[DSH+SOC] C12H14N2O2Se4 [P21/c]: calculated energy gap = 2.88 eV